Calculated properties

- bare Si(001)-2×1, gain peak (mostly the Si-H stretch of SiH3 bonded to Sn) in the infrared difference spectrum (after less before, reacting groups only, field normal to the surface, 20 cm-1 line width) of the step SiH4(g) → SiH3* + H* (at the two atoms of one dimer (bare Si and bare Sn)), supercell cross-section 2.4 nm²: r2SCAN+rVV10 (remark: not checked against measurements; this method's intensities are noisy on Si and Ge, and weak ones by twofold or more; the product may have lower forms) IR band strength gained per cell, quoted for a single line with the same peak height 29 km/mol
- the gas-phase ion-pair formation e⁻ + Mo(NH2) → Mo⁺ + NH2⁻ + e⁻: PBE0-D3(BJ)//ωB97X-D3(BJ) (remark: not checked against measurements; a structure keeps a stray imaginary mode) E<sub>th</sub> (thermochemical, 0 K) 9.29 eV
- one Si atom replacing C in the vicinity of the SiO<sub>2</sub>/4H-SiC(1-100) interface, interface 1, depth 0.2 Å into a-SiO<sub>2</sub>, CN(O) = 1, CN(Si) = 3: TASK (remark: one site in one model; one charge is only metastable; the same calculation in HSE06 missed its lab check) E<sub>t</sub> − E<sub>v</sub> (0/-1), 4H-SiC 3.43 eV, E<sub>t</sub> − E<sub>v</sub> (-1/-2), 4H-SiC 3.82 eV
- diamond-cubic Ge, Pt at a substitutional site (Pt<sub>Ge</sub>), neutral point defects, number density 1·10²⁰ cm⁻³: r2SCAN + T-matrix and Boltzmann transport (remark: this method missed its lab check; rough, as its electronic state depends on the k-points) κ<sub>L</sub> reduction at 300 K 72 %, additional thermal resistivity at 300 K 43 m K/kW